Relaxed structures from a DFT study of Ir on Mo's site at the 1/2⟨111⟩ 71° mixed dislocation in Mo (Im-3m)

They can include metastable forms and reference structures, such as a clean host or a free molecule. Learned potentials proposed many of the starting structures, and made any amorphous part.

The defect in the dipole's cell (IrMo608), relaxed in PBEsol with the first 420 atoms held:
609
Lattice="37.2058 0 -0.4518 1.2365 31.0146 0.4354 0 0 8.1315" pbc="T T T"
Mo 36.503 13.11 -0.17
Mo 28.993 4.07 -0.117
Mo 36.82 4.25 -0.085
Mo 21.181 4.267 -0.144
Mo 25.13 6.333 -0.12
Mo 32.86 6.316 -0.112
Mo 17.371 6.608 -0.111
Mo 28.992 8.49 -0.117
Mo 36.648 8.634 -0.127
Mo 21.357 8.67 -0.1
Mo 32.789 10.741 -0.128
Mo 25.204 10.775 -0.101
Mo 28.992 12.929 -0.115
Mo 21.506 13.174 -0.055
Mo 25.257 15.262 -0.067
Mo 13.905 9.036 0.001
Mo 17.725 11.089 -0.047
Mo 14.124 13.567 0.037
Mo 17.855 15.637 0.018
Mo 21.602 17.72 0.013
Mo 10.41 11.468 0.111
Mo 10.399 15.875 0.106
Mo 6.924 9.01 0.228
Mo 6.688 13.537 0.182
Mo 2.95 15.581 0.2
Mo 22.271 30.952 0.219
Mo 3.434 6.584 0.337
Mo 3.089 11.046 0.273
Mo 3.693 2.279 0.429
Mo 7.634 4.643 0.438
Mo 7.77 0.3 0.521
Mo 15.705 0.194 0.643
Mo 11.747 2.535 0.604
Mo 19.779 2.158 0.719
Mo 15.888 4.507 0.737
Mo 11.963 6.821 0.708
Mo 31.592 4.093 0.797
Mo 23.794 4.17 0.767
Mo 27.705 6.286 0.785
Mo 35.445 6.386 0.794
Mo 19.969 6.503 0.786
Mo 31.546 8.502 0.784
Mo 23.896 8.584 0.795
Mo 16.336 8.886 0.841
Mo 27.727 10.72 0.792
Mo 35.31 10.815 0.764
Mo 20.198 10.967 0.831
Mo 31.505 12.939 0.774
Mo 23.987 13.062 0.827
Mo 16.582 13.432 0.902
Mo 20.321 15.509 0.894
Mo 5.072 28.987 0.946
Mo 9.275 9.206 1.041
Mo 12.848 11.391 0.952
Mo 9.16 13.642 1.036
Mo 12.898 15.846 0.98
Mo 16.654 17.957 0.961
Mo 9.136 18.08 1.014
Mo 20.443 20.052 0.958
Mo 5.331 20.204 1.024
Mo 12.914 20.298 0.997
Mo 16.745 22.435 0.993
Mo 9.094 22.517 1.004
Mo 20.672 24.516 1.003
Mo 12.935 24.733 1.003
Mo 16.847 26.849 1.021
Mo 9.049 26.926 0.991
Mo 12.955 29.146 1.013
Mo 5.542 11.198 1.137
Mo 5.418 15.718 1.07
Mo 20.862 28.861 1.069
Mo 6.079 6.699 1.244
Mo 1.978 8.735 1.219
Mo 1.771 13.242 1.159
Mo 2.253 4.361 1.279
Mo 2.436 0.066 1.365
Mo 6.379 2.417 1.367
Mo 10.411 0.344 1.469
Mo 10.405 4.759 1.465
Mo 18.37 0.067 1.57
Mo 22.428 2.039 1.639
Mo 14.434 2.425 1.569
Mo 26.396 4.1 1.68
Mo 34.199 4.157 1.712
Mo 18.549 4.379 1.656
Mo 30.28 6.28 1.691
Mo 22.553 6.41 1.687
Mo 14.726 6.717 1.691
Mo 26.442 8.519 1.693
Mo 34.1 8.553 1.686
Mo 18.83 8.77 1.719
Mo 30.258 10.707 1.687
Mo 22.694 10.862 1.719
Mo 26.483 12.975 1.71
Mo 34.012 13.005 1.66
Mo 15.277 11.234 1.798
Mo 19.039 13.299 1.776
Mo 22.786 15.382 1.77
Mo 19.135 17.845 1.843
Mo 11.562 9.219 1.891
Mo 11.65 13.653 1.893
Mo 7.902 15.827 1.942
Mo 15.384 15.757 1.855
Mo 11.649 18.09 1.903
Mo 15.437 20.244 1.889
Mo 7.852 20.278 1.916
Mo 19.283 22.349 1.888
Mo 11.648 22.529 1.905
Mo 7.78 24.703 1.9
Mo 15.511 24.686 1.909
Mo 19.46 26.752 1.932
Mo 11.648 26.949 1.905
Mo 7.714 29.086 1.871
Mo 15.577 29.082 1.937
Mo 7.973 11.368 1.982
Mo 4.231 13.387 2.03
Mo 4.138 17.908 1.959
Mo 0.83 6.478 2.149
Mo 4.482 8.855 2.097
Mo 0.609 10.919 2.105
Mo 1.02 2.149 2.216
Mo 4.919 4.491 2.198
Mo 8.834 6.815 2.218
Mo 5.109 0.192 2.293
Mo 9.07 2.532 2.331
Mo 13.05 0.301 2.416
Mo 17.114 2.289 2.507
Mo 13.177 4.653 2.495
Mo 36.503 13.11 2.54
Mo 28.993 4.07 2.593
Mo 36.82 4.25 2.625
Mo 21.181 4.267 2.567
Mo 25.13 6.333 2.59
Mo 32.86 6.316 2.599
Mo 17.371 6.608 2.6
Mo 28.992 8.49 2.594
Mo 36.648 8.634 2.584
Mo 21.357 8.67 2.61
Mo 32.789 10.741 2.583
Mo 25.204 10.775 2.61
Mo 28.992 12.929 2.596
Mo 25.257 15.262 2.644
Mo 13.905 9.036 2.712
Mo 17.725 11.089 2.663
Mo 21.506 13.174 2.656
Mo 14.124 13.567 2.748
Mo 17.855 15.637 2.729
Mo 21.602 17.72 2.723
Mo 10.41 11.467 2.822
Mo 10.399 15.875 2.816
Mo 6.629 18.014 2.839
Mo 14.158 18.044 2.789
Mo 17.947 20.157 2.78
Mo 10.383 20.311 2.812
Mo 6.541 22.465 2.813
Mo 14.199 22.5 2.805
Mo 18.088 24.609 2.811
Mo 10.36 24.739 2.807
Mo 6.441 26.862 2.786
Mo 14.244 26.919 2.819
Mo 10.339 29.147 2.796
Mo 6.924 9.01 2.939
Mo 6.688 13.537 2.893
Mo 2.95 15.581 2.911
Mo 18.212 28.98 2.86
Mo 22.271 30.952 2.93
Mo 3.434 6.584 3.047
Mo 3.089 11.046 2.983
Mo 3.693 2.279 3.139
Mo 7.634 4.643 3.148
Mo 7.77 0.3 3.232
Mo 11.747 2.535 3.315
Mo 15.705 0.194 3.353
Mo 19.779 2.158 3.43
Mo 15.888 4.507 3.448
Mo 11.963 6.821 3.419
Mo 31.592 4.093 3.508
Mo 23.794 4.17 3.477
Mo 27.705 6.286 3.495
Mo 35.445 6.386 3.505
Mo 19.969 6.503 3.497
Mo 31.546 8.502 3.495
Mo 23.896 8.584 3.505
Mo 27.727 10.72 3.502
Mo 35.31 10.815 3.475
Mo 20.198 10.967 3.542
Mo 31.505 12.939 3.485
Mo 23.987 13.062 3.537
Mo 16.336 8.886 3.552
Mo 16.582 13.432 3.612
Mo 20.321 15.509 3.605
Mo 12.848 11.391 3.662
Mo 9.16 13.642 3.746
Mo 12.898 15.846 3.691
Mo 16.654 17.957 3.672
Mo 9.136 18.08 3.725
Mo 20.443 20.052 3.668
Mo 5.331 20.204 3.735
Mo 12.914 20.298 3.707
Mo 16.745 22.435 3.704
Mo 9.094 22.517 3.714
Mo 20.672 24.516 3.713
Mo 12.935 24.733 3.714
Mo 16.847 26.849 3.732
Mo 9.049 26.926 3.701
Mo 5.072 28.987 3.657
Mo 12.955 29.146 3.724
Mo 9.274 9.205 3.752
Mo 5.542 11.198 3.848
Mo 5.418 15.718 3.78
Mo 20.862 28.861 3.78
Mo 1.978 8.735 3.929
Mo 1.771 13.242 3.869
Mo 2.253 4.361 3.99
Mo 6.079 6.699 3.954
Mo 2.436 0.066 4.075
Mo 6.379 2.417 4.078
Mo 10.411 0.344 4.179
Mo 10.405 4.759 4.176
Mo 18.37 0.067 4.28
Mo 22.428 2.039 4.349
Mo 14.434 2.425 4.279
Mo 26.396 4.1 4.39
Mo 34.199 4.157 4.423
Mo 18.549 4.379 4.367
Mo 30.28 6.28 4.402
Mo 22.553 6.41 4.398
Mo 14.726 6.717 4.402
Mo 26.442 8.519 4.404
Mo 34.1 8.553 4.396
Mo 18.83 8.77 4.429
Mo 30.258 10.707 4.397
Mo 22.694 10.862 4.429
Mo 26.483 12.975 4.42
Mo 34.012 13.005 4.37
Mo 15.277 11.234 4.509
Mo 19.039 13.299 4.487
Mo 22.786 15.382 4.48
Mo 11.562 9.219 4.602
Mo 11.65 13.653 4.603
Mo 15.384 15.757 4.565
Mo 19.135 17.845 4.553
Mo 11.649 18.09 4.613
Mo 15.437 20.244 4.6
Mo 7.852 20.278 4.627
Mo 19.283 22.349 4.599
Mo 11.648 22.529 4.616
Mo 7.78 24.703 4.61
Mo 15.511 24.686 4.619
Mo 19.46 26.752 4.642
Mo 11.648 26.949 4.616
Mo 7.714 29.086 4.581
Mo 15.577 29.082 4.647
Mo 7.973 11.368 4.693
Mo 4.231 13.387 4.741
Mo 7.902 15.827 4.653
Mo 4.138 17.908 4.669
Mo 4.482 8.855 4.808
Mo 0.609 10.919 4.816
Mo 1.02 2.149 4.926
Mo 4.919 4.491 4.909
Mo 0.83 6.478 4.86
Mo 8.834 6.815 4.928
Mo 5.109 0.192 5.004
Mo 9.07 2.532 5.041
Mo 13.05 0.301 5.126
Mo 17.114 2.289 5.218
Mo 13.177 4.653 5.205
Mo 28.993 4.07 5.304
Mo 36.82 4.25 5.336
Mo 21.181 4.267 5.277
Mo 25.13 6.333 5.301
Mo 32.86 6.316 5.309
Mo 17.371 6.608 5.31
Mo 28.992 8.49 5.304
Mo 36.648 8.634 5.294
Mo 21.357 8.67 5.321
Mo 32.788 10.741 5.293
Mo 25.204 10.775 5.32
Mo 28.992 12.929 5.307
Mo 36.503 13.11 5.251
Mo 13.905 9.036 5.422
Mo 17.725 11.089 5.374
Mo 21.506 13.174 5.366
Mo 25.257 15.262 5.354
Mo 17.855 15.637 5.439
Mo 21.602 17.721 5.434
Mo 10.41 11.467 5.532
Mo 14.124 13.567 5.459
Mo 10.399 15.875 5.527
Mo 14.158 18.044 5.5
Mo 17.947 20.157 5.49
Mo 10.383 20.311 5.522
Mo 6.541 22.465 5.524
Mo 14.199 22.5 5.516
Mo 18.088 24.609 5.522
Mo 10.36 24.739 5.518
Mo 6.441 26.862 5.497
Mo 14.244 26.919 5.529
Mo 10.339 29.147 5.507
Mo 6.924 9.01 5.649
Mo 6.688 13.537 5.603
Mo 2.95 15.581 5.621
Mo 6.629 18.014 5.55
Mo 18.212 28.98 5.57
Mo 22.271 30.952 5.64
Mo 3.089 11.046 5.694
Mo 3.693 2.279 5.85
Mo 3.434 6.584 5.758
Mo 7.77 0.3 5.942
Mo 7.634 4.642 5.859
Mo 11.747 2.535 6.025
Mo 15.705 0.194 6.064
Mo 19.779 2.158 6.14
Mo 11.963 6.821 6.129
Mo 31.592 4.093 6.218
Mo 23.794 4.17 6.188
Mo 15.888 4.507 6.158
Mo 27.705 6.286 6.206
Mo 35.445 6.386 6.215
Mo 19.969 6.503 6.207
Mo 31.546 8.502 6.205
Mo 23.896 8.584 6.216
Mo 27.727 10.72 6.213
Mo 35.31 10.815 6.185
Mo 31.505 12.939 6.195
Mo 23.987 13.062 6.248
Mo 16.336 8.886 6.262
Mo 20.198 10.967 6.252
Mo 16.582 13.432 6.323
Mo 20.321 15.509 6.315
Mo 12.848 11.39 6.373
Mo 12.898 15.846 6.401
Mo 16.654 17.957 6.382
Mo 9.136 18.08 6.435
Mo 20.443 20.052 6.379
Mo 5.331 20.204 6.445
Mo 12.914 20.298 6.418
Mo 16.745 22.435 6.415
Mo 9.094 22.517 6.425
Mo 20.672 24.516 6.424
Mo 12.935 24.733 6.424
Mo 16.847 26.849 6.442
Mo 9.049 26.926 6.412
Mo 5.072 28.987 6.367
Mo 12.955 29.146 6.434
Mo 9.274 9.206 6.463
Mo 9.16 13.642 6.457
Mo 5.418 15.718 6.491
Mo 20.862 28.861 6.49
Mo 1.978 8.735 6.64
Mo 5.542 11.198 6.558
Mo 1.771 13.242 6.58
Mo 2.253 4.361 6.7
Mo 6.079 6.699 6.665
Mo 2.436 0.066 6.786
Mo 6.379 2.417 6.789
Mo 10.411 0.344 6.89
Mo 10.405 4.758 6.887
Mo 18.37 0.067 6.991
Mo 14.434 2.425 6.99
Mo 22.428 2.039 7.06
Mo 26.396 4.1 7.101
Mo 34.199 4.157 7.134
Mo 18.549 4.379 7.078
Mo 30.28 6.28 7.113
Mo 22.553 6.41 7.109
Mo 14.726 6.717 7.113
Mo 26.442 8.519 7.115
Mo 34.1 8.553 7.107
Mo 18.83 8.77 7.14
Mo 30.258 10.707 7.108
Mo 22.694 10.862 7.14
Mo 26.483 12.975 7.131
Mo 34.012 13.005 7.081
Mo 15.277 11.234 7.22
Mo 19.039 13.299 7.198
Mo 22.786 15.382 7.191
Mo 11.562 9.219 7.313
Mo 11.65 13.653 7.314
Mo 15.384 15.757 7.276
Mo 19.135 17.845 7.264
Mo 11.649 18.09 7.324
Mo 15.437 20.244 7.311
Mo 7.852 20.278 7.338
Mo 19.283 22.349 7.31
Mo 11.648 22.529 7.327
Mo 7.78 24.703 7.321
Mo 15.511 24.686 7.33
Mo 11.648 26.949 7.327
Mo 7.714 29.086 7.292
Mo 7.973 11.368 7.404
Mo 7.902 15.827 7.364
Mo 4.138 17.908 7.38
Mo 19.46 26.752 7.353
Mo 15.577 29.082 7.358
Mo 4.482 8.855 7.519
Mo 0.609 10.919 7.527
Mo 4.231 13.387 7.452
Mo 1.02 2.149 7.637
Mo 4.919 4.491 7.62
Mo 0.83 6.478 7.571
Mo 8.834 6.815 7.639
Mo 5.109 0.192 7.715
Mo 13.05 0.301 7.837
Mo 9.07 2.532 7.752
Mo 17.114 2.289 7.929
Mo 13.177 4.653 7.916
Mo 14.158 18.044 8.211
Mo 17.947 20.157 8.201
Mo 10.383 20.311 8.233
Mo 6.541 22.465 8.235
Mo 14.199 22.5 8.227
Mo 18.088 24.609 8.233
Mo 10.36 24.739 8.229
Mo 6.441 26.862 8.208
Mo 14.244 26.919 8.24
Mo 10.339 29.147 8.218
Mo 6.629 18.014 8.261
Mo 18.212 28.98 8.281
Mo 25.064 1.939 -0.151
Mo 32.737 15.194 -0.151
Mo 32.924 1.927 -0.085
Mo 28.995 17.378 -0.099
Mo 25.371 19.792 -0.007
Mo 21.811 22.247 0.071
Mo 25.901 24.304 0.091
Mo 22.088 26.641 0.132
Mo 26.197 28.603 0.218
Mo 30.229 30.674 0.317
Mo 30.182 26.358 0.367
Mo 34.24 28.571 0.407
Mo 38.199 30.948 0.421
Mo 34.567 24.291 0.54
Mo 35.222 15.299 0.721
Mo 35.112 19.802 0.658
Mo 27.685 1.875 0.776
Mo 35.564 2.027 0.84
Mo 27.743 15.177 0.81
Mo 31.482 17.386 0.757
Mo 27.799 19.638 0.842
Mo 31.447 21.854 0.773
Mo 24.063 17.589 0.888
Mo 24.309 22.134 0.949
Mo 1.465 22.281 1.023
Mo 5.197 24.634 0.993
Mo 24.743 26.516 1.049
Mo 1.177 26.655 0.958
Mo 1.666 17.772 1.084
Mo 28.66 24.225 1.073
Mo 24.932 30.83 1.145
Mo 28.875 28.501 1.191
Mo 32.964 26.312 1.296
Mo 32.868 30.707 1.261
Mo 37.202 24.431 1.445
Mo 36.937 28.73 1.353
Mo 37.562 19.964 1.519
Mo 37.692 15.434 1.59
Mo 33.953 17.48 1.611
Mo 33.77 21.971 1.593
Mo 30.302 1.868 1.701
Mo 30.241 15.149 1.684
Mo 30.24 19.575 1.679
Mo 26.523 17.458 1.754
Mo 22.919 19.93 1.837
Mo 26.753 21.995 1.785
Mo 3.997 22.385 1.915
Mo 23.265 24.411 1.9
Mo 3.82 26.77 1.873
Mo 27.44 26.381 2.004
Mo 23.521 28.735 1.99
Mo 27.586 30.721 2.083
Mo 31.8 24.187 2.219
Mo 31.572 28.486 2.169
Mo 35.522 30.812 2.199
Mo 35.712 26.514 2.289
Mo 36.183 22.148 2.412
Mo 36.412 17.625 2.474
Mo 32.676 19.648 2.528
Mo 25.064 1.939 2.56
Mo 32.923 1.927 2.626
Mo 32.738 15.196 2.56
Mo 28.996 17.374 2.611
Mo 29.099 21.816 2.606
Mo 25.369 19.791 2.706
Mo 2.411 28.868 2.732
Mo 2.83 20.098 2.847
Mo 21.811 22.249 2.781
Mo 25.904 24.305 2.803
Mo 2.61 24.541 2.801
Mo 22.089 26.641 2.842
Mo 26.196 28.603 2.932
Mo 30.238 26.244 3.045
Mo 30.23 30.67 3.03
Mo 34.244 28.572 3.116
Mo 38.199 30.949 3.131
Mo 34.572 24.306 3.237
Mo 35.222 15.299 3.431
Mo 35.112 19.803 3.371
Mo 27.686 1.874 3.486
Mo 27.744 15.178 3.52
Mo 31.479 17.382 3.468
Mo 31.39 21.834 3.474
Mo 35.564 2.026 3.55
Mo 24.063 17.59 3.598
Mo 27.803 19.639 3.55
Mo 24.307 22.132 3.658
Mo 1.47 22.284 3.733
Mo 5.197 24.633 3.704
Mo 1.177 26.652 3.667
Mo 1.667 17.772 3.794
Mo 28.628 24.194 3.765
Mo 24.74 26.522 3.758
Mo 28.892 28.479 3.898
Mo 24.933 30.828 3.856
Mo 33.006 26.356 4.035
Mo 32.87 30.71 3.975
Mo 36.938 28.732 4.065
Mo 37.56 19.966 4.233
Mo 37.214 24.43 4.159
Mo 37.692 15.434 4.301
Mo 33.955 17.482 4.327
Mo 33.737 21.996 4.289
Mo 30.303 1.869 4.411
Mo 30.242 15.149 4.396
Mo 30.245 19.567 4.397
Mo 26.522 17.459 4.465
Mo 22.918 19.93 4.547
Mo 26.741 21.993 4.505
Mo 3.997 22.384 4.626
Mo 23.265 24.412 4.61
Mo 3.82 26.771 4.583
Mo 27.446 26.372 4.711
Mo 23.521 28.734 4.702
Mo 27.588 30.722 4.793
Mo 31.563 28.465 4.879
Mo 35.524 30.815 4.91
Mo 31.918 24.197 4.983
Mo 35.714 26.514 5.004
Mo 36.177 22.15 5.114
Mo 36.414 17.624 5.185
Mo 32.676 19.652 5.232
Mo 25.062 1.94 5.27
Mo 32.924 1.927 5.337
Mo 32.737 15.195 5.27
Mo 28.995 17.376 5.322
Mo 29.088 21.794 5.308
Mo 25.372 19.792 5.415
Mo 2.409 28.868 5.443
Mo 21.811 22.247 5.492
Mo 25.87 24.302 5.509
Mo 2.61 24.543 5.511
Mo 2.831 20.098 5.558
Mo 22.088 26.641 5.554
Mo 26.202 28.599 5.639
Mo 30.2 26.245 5.735
Mo 30.23 30.67 5.738
Mo 34.248 28.581 5.833
Mo 38.199 30.95 5.842
Mo 34.602 24.302 5.958
Mo 35.22 15.3 6.142
Mo 35.104 19.823 6.08
Mo 27.687 1.874 6.195
Mo 27.744 15.178 6.231
Mo 31.482 17.384 6.181
Mo 31.376 21.874 6.18
Mo 35.566 2.027 6.261
Mo 24.063 17.589 6.309
Mo 27.804 19.643 6.267
Mo 24.307 22.133 6.371
Mo 1.466 22.281 6.445
Mo 5.196 24.633 6.415
Mo 1.18 26.656 6.379
Mo 1.667 17.773 6.505
Mo 28.596 24.174 6.458
Mo 24.741 26.518 6.471
Mo 28.882 28.489 6.601
Mo 24.933 30.829 6.566
Mo 32.867 30.703 6.684
Mo 32.975 26.296 6.762
Mo 36.937 28.73 6.776
Mo 37.558 19.967 6.94
Mo 37.219 24.429 6.867
Mo 37.692 15.434 7.012
Mo 33.953 17.481 7.033
Mo 33.73 22.022 6.992
Mo 30.302 1.869 7.122
Mo 30.241 15.15 7.107
Mo 30.247 19.577 7.107
Mo 26.521 17.457 7.174
Mo 26.753 21.992 7.216
Mo 22.92 19.93 7.258
Mo 3.997 22.385 7.337
Mo 23.259 24.41 7.323
Mo 3.82 26.771 7.294
Mo 27.445 26.369 7.421
Mo 23.523 28.733 7.412
Mo 27.587 30.726 7.502
Ir 31.123 24.145 7.583
Mo 31.561 28.468 7.581
Mo 35.524 30.814 7.62
Mo 35.709 26.512 7.716
Mo 36.175 22.15 7.827
Mo 36.412 17.626 7.892
Mo 32.675 19.669 7.943
Mo 29.12 21.831 8.039
Mo 2.605 24.542 8.225
Mo 2.411 28.869 8.153
Mo 2.832 20.098 8.268
